Q: What does DFT-HSE06 give for InAl2P3 [P3m1, #156] (at 4 GPa)?
A: The theoretical smallest direct gap is 2.847 eV.

Task: estimate the DFT-PBEsol result for Mg3Cd3SeTe5 [P3m1] (+1.2% biaxial strain in the (10-10) plane).
Answer: theoretical smallest direct gap 0.611 eV

Q: What does HSE06@PBE give for Ga4P3As [Cm, #8]?
A: The theoretical smallest direct gap is 2.198 eV.

Q: What does DFT-PBE give for BaSrO4 [I422, #97]?
A: The theoretical smallest direct gap is 2.618 eV.